Simulation summary

## amorphous SiO2 with 1.4 × 10¹⁴ free OH groups/cm², etch step (*O)3SiF + HF(g) + HF(g) → (*O)2SiF2 + *OH + HF(g) (HF breaking the Si-O back bond, with a second HF as the proton's relay), reacting Si: initial d(Si-F) = 1.58 Å, d(Si-O) = 1.62, 1.64, 1.66 Å, 1.66 Å bond broken, 1.45 nm² supercell
r2SCAN+rVV10 results
remark: one patch of a glass that a learned potential made; one site of one small amorphous model; the surface is metastable, as it has a lower form
E_HOMO − E_vac of the slab (after the step, any gaseous product desorbed): -8.28 eV
E_LUMO of the reacted slab (E_vac = 0, any gas product removed): -2.28 eV
dipole moment change Δμz per cell (z pointing out of the surface, after minus before the step, any volatile product removed): -0.15 e Å

## bare buckled-dimer Si(100), p(2×2) cell, following HCl adsorption to 1.7 × 10¹⁴ molecules cm⁻², 1.18 nm^2 surface supercell
r2SCAN+rVV10 results
remark: this method missed its lab check on level shifts
E_HOMO of the slab (vs. vacuum level): -5.50 eV
lowest empty electronic level of the slab, measured from vacuum: -4.79 eV